Simulation summary

hydrolysis of the Si–N bond in the silicon nitride cluster model Si(OH)3-NHSiH3 by water in aqueous solution, microsolvated with 1 extra H2O, in neat H2O, associative (via adduct) by PBE0-D3(BJ)/SMD//B3LYP-D4 (remark: this method missed its lab check; ωB97M-V's Si-N barriers are far below those from measured etch rates) → activation free energy at 25 °C (largest rise from the reactants or any earlier minimum) 91.6 kJ mol⁻¹, log₁₀(k_TST/s⁻¹) per bond (pure H₂O, 25 °C) -3.3
SiCN etching by aqueous HF2⁻ plus NH4⁺ (cluster Si(CH2SiH3)(OH)2-NHSiH3, Si-N bond broken), explicit solvation by 3 extra waters, 1 molar etchant in preassociated form, associative channel by PBE0-D3(BJ)/SMD//B3LYP-D4 (remark: this method missed its lab check; ωB97M-V's Si-N barriers are far below those from measured etch rates) → activation free energy at 25 °C (largest rise from the reactants or any earlier minimum) 62.3 kJ mol⁻¹, base-10 logarithm of the per-bond Eyring rate in s⁻¹ at 25 °C and a pre-associated etchant concentration of 1 mol L⁻¹ 1.9
neutral Si–Ge bond hydrolysis in Si(OH)3–Ge(GeH3)3 (SiGe cluster model) in water, associative reaction in pure water with 3 more waters included explicitly, alternative to the lowest route found by LC-ωPBE-D3(BJ)/SMD//B3LYP-D4 (remark: this method missed its lab check; ωB97M-V's barriers for Ge and SiGe are far above those from measured etch rates) → activation free energy at 25 °C (largest rise from the reactants or any earlier minimum) 85.2 kJ mol⁻¹
aqueous cleavage of the Si-N bond of Si(OPO(OH)2)(OH)2-NHSiH3 (a cluster model of nitride in phosphoric acid) by H2F3⁻, 3 additional explicit H₂O, etchant at 1 mol L⁻¹, associative reaction path by LC-ωPBE-D3(BJ)/SMD//B3LYP-D4 (remark: this method missed its lab check; ωB97M-V's Si-N barriers are far below those from measured etch rates) → activation free energy at 25 °C (largest rise from the reactants or any earlier minimum) 22.7 kJ mol⁻¹, log10 of the Eyring rate constant per bond (s⁻¹) at 25 °C and 1 M etchant 8.8
Si-N bond breaking by 2 HF (aqueous, Si3N4 cluster model Si(NHSiH3)2(NH2)-NH2), explicit solvation by 3 extra waters, 1 molar etchant in preassociated form, associative channel by LC-ωPBE-D3(BJ)/SMD//B3LYP-D4 (remark: this method missed its lab check; ωB97M-V's Si-N barriers are far below those from measured etch rates) → activation free energy at 25 °C (largest rise from the reactants or any earlier minimum) 39.6 kJ mol⁻¹, base-10 logarithm of the per-bond Eyring rate in s⁻¹ at 25 °C and a pre-associated etchant concentration of 1 mol L⁻¹ 5.8
hydrolysis of the Si–N bond in the silicon nitride cluster model SiF3-N(SiH3)2 by water in aqueous solution, microsolvated with 1 extra H2O, in neat H2O, associative (via adduct) by r2SCAN-D4/SMD//B3LYP-D4 (remark: this method missed its lab check; ωB97M-V's Si-N barriers are far below those from measured etch rates) → activation free energy at 25 °C (largest rise from the reactants or any earlier minimum) 52.0 kJ mol⁻¹, log₁₀(k_TST/s⁻¹) per bond (pure H₂O, 25 °C) 3.7
the aqueous cleavage of the Si-H bond of Si-H on the dimer of a nine-atom cage cut from Si(100) and capped with H (a cluster model of silicon) by NH2O⁻, 3 further explicit waters, etchant at 1 mol/L, associative path by LC-ωPBE-D3(BJ)/SMD//B3LYP-D4 (remark: this method missed its lab check) → activation free energy at 25 °C (largest rise from the reactants or any earlier minimum) 83.4 kJ mol⁻¹, log10 of the Eyring rate constant per bond (s⁻¹) at 25 °C and 1 M etchant -1.8
reaction in which peracetic acid oxidizes the Ge–Si bond of the SiGe model cluster GeH(SiH3)2–SiH3 in water, 3 additional explicit water molecules, 1 M etchant, stepwise oxidation, alternative to the lowest pathway found by PBE0-D3(BJ)/SMD//B3LYP-D4 (remark: this method missed its lab check; rough, as a constrained structure stands in for a saddle; ωB97M-V's barriers for Ge and SiGe are far above those from measured etch rates) → activation free energy at 25 °C (largest rise from the reactants or any earlier minimum) 93.5 kJ mol⁻¹